Computed values

Q: What does r²SCAN on r²SCAN+rVV10 geometries give for a Cl atom (bonded to Mo) of intact adsorbed MoCl5 on bare Mo(110) (coverage 0.89 per nm²) (remark: may be in another magnetic state; at best metastable, as a reacted form is lower; a charge-transfer final state, so the main line may lie higher)?
A: The Bader charge of Cl (with the core hole, counting its charge) is 0.01 e and the adsorbate's gain of Bader electrons with the core hole (which overstates the charge transfer) is 0.85.

Q: What does r²SCAN give for O vacancy near the amorphous HfO2/amorphous Al2O3 interface (5.2 Å from interface 2 in a-HfO2, coordinated by 4 Hf) (remark: one site in one model; a lower structure may be missing; the same calculation in HSE06 missed its lab check)?
A: The effective correlation energy U (charge +1) is -0.10 eV.

Q: What does r²SCAN+rVV10 give for initially bare bixbyite In2O3(111), after adsorbing 6.8 HBr per nm² (1.78 nm² cell) (remark: a rebuilt layer, which a real surface needn't reach)?
A: The number of broken back bonds in the cell is 10.

Task: estimate the rev-vdW-DF2 result for Ge_Mo defect 4.6 Å beneath the Si-terminated hexagonal MoSi2(10-11) surface (remark: this method missed its lab check on pure metals).
Answer: substitution energy (Ge taken from solid Ge, Mo returned to solid Mo) 4.52 eV

Task: estimate the r²SCAN on r²SCAN+rVV10 geometries result for a Si atom (bonded to 2 H and 2 N, and to 2 Ni of the surface) of intact adsorbed SiH2(NMe2)2 on clean (110) surface of NiAl (1.08 nm⁻² coverage).
Answer: Bader charge of Si (ground state) 2.22 e, Bader charge of Si (with the core hole, counting its charge) 1.31 e and adsorbate's gain of Bader electrons with the core hole (which overstates the charge transfer) 1.06

Q: What does r²SCAN+rVV10 give for the reaction RuCp2 → C10H9Ru* + H* (by C-H scission; RuCp2 = bis(cyclopentadienyl)ruthenium) at a full inhibitor layer of butylphosphonic acid (bound by BuPO3H2 → PC4H10O3* + ½ H2; 5.7 per nm²) on clean (0001) surface of ruthenium (1.57 nm² surface unit cell) (remark: not checked against measurements; a structure isn't fully relaxed; an inhibitor lifts off the surface, over an unknown barrier; from a constrained structure, not a true saddle; includes a rearrangement of the surface; the inhibitors move aside, over an unknown barrier; the reference layer relaxed to a lower form)?
A: The transition-state energy (relative to the separated reactants) is 4.63 eV, the activation barrier (from the adsorbed state) is 5.19 eV and the shift of the transition-state energy by the inhibitor (inhibited less uninhibited surface, each at its best site) is 6.71 eV.

Task: estimate the r²SCAN result for an O atom (of a hydroxyl; neighbours Zn at 2.21 Å (which has 4 O), In at 2.26 Å (6 O), In at 2.43 Å (6 O); H at 0.973 Å; 0.97 Å from the defect) at interstitial H (charge +1; as a hydroxyl; nearest metals Zn at 2.6 Å, In at 2.6 Å, In at 2.7 Å, Ga at 3.3 Å and Ga at 3.6 Å) in underdense amorphous InGaZnO4 of density 4.75 g/cm³ (remark: such values missed their lab check; a learned potential made the glass; includes a lasting rearrangement of the glass).
Answer: quadrupole coupling C_Q of ¹⁷O -5.39 MHz and field-gradient asymmetry η 0.50

Q: What does r²SCAN molecular dynamics give for one impact of a neutral 14 eV Ar atom on (0001) surface of graphite (incidence angle 45° from the surface normal, impact parameters 1.47 and 0.92 Å to two top-layer C atoms, slab at 0 K, depth measured from the topmost host atom, positive inward) (remark: one trajectory, not a mean)?
A: The kinetic energy of the projectile (at 58.3 fs) is 5.80 eV, the kinetic energy of the projectile (at 70.5 fs) is 6.02 eV, the kinetic energy of the projectile (at 82.5 fs) is 6.10 eV, the kinetic energy of the projectile (at 94.5 fs) is 6.13 eV and the kinetic energy of the projectile (at 106.4 fs) is 6.13 eV.

Task: estimate the HSE06 result for an O atom (bonded to 1 H at 0.98 Å and 3 Hf at 2.13 to 2.55 Å; bonded to the added H; 3.1 Å into the monoclinic HfO2 from the interface) at an O vacancy with added 2 H (charge +4; 1.6 Å into the monoclinic HfO2 from the interface) in a stack of monoclinic HfO2(001) on amorphous SiO2 (remark: one small model of the interface; the passivant doesn't stay bonded at the defect).
Answer: intrinsic-atomic-orbital (IAO) charge of O (ground state) -0.74 e

Task: estimate the RPBE on r²SCAN+rVV10 geometries result for ferroelectric t-KNbO3(001) (P4mm) between (001)-oriented silver plates with no voltage across them (16 cation planes thick, ending in NbO2 below and KO above, fcc Ag strained to fit the film, abrupt single-domain model, polarized toward the top interface) (remark: the same calculation in HSE06 missed its lab check; sensitive to the k-mesh; carriers spilled into the film in r2SCAN+rVV10, so barriers and fields reflect a pinned band edge, not the interface).
Answer: electron barrier (interface that the polarization points away from) -0.58 eV, electron barrier (interface that the polarization points toward) 0.56 eV, hole barrier (interface that the polarization points away from) 2.23 eV and hole barrier (interface that the polarization points toward) 1.09 eV

Task: estimate the HSE06 on r²SCAN geometries result for an O atom (neighbours Zn at 2.05 Å (which has 4 O), In at 2.14 Å (3 O), In at 2.20 Å (6 O), In at 2.36 Å (6 O); 4.83 Å from the defect) at an O vacancy holding one H (charge 0; as H on metal; the missing O was bonded to 4 Zn; nearest metals Zn at 1.7 Å, Zn at 1.8 Å, Zn at 2.3 Å, Zn at 3.2 Å and Zn at 3.4 Å) in amorphous ternary oxide containing indium and zinc in a mole ratio of 1 to 2 (remark: not checked against measurements; a learned potential made the glass; this form is never the stable one in HSE06).
Answer: isotropic ¹⁷O hyperfine coupling -44.6 MHz, principal ¹⁷O hyperfine value (smallest in size) -28.5 MHz, principal ¹⁷O hyperfine value (middle in size) -29.0 MHz and principal ¹⁷O hyperfine value (largest in size) -76.2 MHz

Q: What does harmonic transition-state theory on RPBE//rev-vdW-DF2 give for HCHO* -> HCO* + H* on RhSi(011) with the MnP structure, Si-terminated, in the b < a < c setting?
A: The log10 of the forward rate constant in s⁻¹ (200 °C) is 3.8, the log10 of the forward rate constant in s⁻¹ (300 °C) is 5.4, the log10 of the forward rate constant in s⁻¹ (400 °C) is 6.5, the log10 of the backward rate constant in s⁻¹ (300 °C, per site at unit coverages) is 8.0 and the log10 of the reaction probability per collision from the gas (300 °C) is -4.2.

Q: What does PBEsol give for the step running along the [3-31] direction on the (110) facet of Si2W (C11b structure, unreconstructed, one layer high, from the vicinal (2 1 -3) surface with terraces 3.4 Å wide, mean over the Si atoms with 6 neighbours within 3.13 Å)?
A: The outward displacement from the bulk site (normal to the vicinal surface) is -0.07 Å and the mean change in its bond lengths from the bulk is -0.8 %.

Task: estimate the r²SCAN + Kubo-Greenwood on PBEsol geometries result for randomly located copper vacancy defects (V_Cu) in AlCu (C2/m, #12) (3.0 defects per 100 lattice sites, i.e. 6% of the Cu sublattice, static lattice, directionally averaged) (remark: not checked against measurements).
Answer: residual resistivity 8.2 μΩ cm and residual resistivity per defect concentration 2.7 μΩ cm per % of sites

Task: estimate the ωB97M-V/C-PCM//B3LYP-D4 result for the aqueous cleavage of the B-O bond of [B(OH)F2-OSiH3]⁻ (a cluster model of borosilicate glass) by water (3 further explicit waters, in pure water, dissociative path) (remark: this method missed its lab check; no saddle was found, so a constrained structure stands in for it; in ωB97M-V/SMD it lies below a neighboring minimum, so is no barrier from that side).
Answer: Gibbs energy of the second transition state relative to the separated reactants (B-O forms, 25 °C) 86.8 kJ/mol

Task: estimate the PBE0-D3(BJ) result for the gas-phase reaction Ga(NEtMe)3 → GaH(NEtMe)2 + MeN=CHMe (remark: not checked against measurements).
Answer: reaction enthalpy at 298 K 93.5 kJ/mol and reaction entropy at 298 K and 1 bar 177 J/(mol K)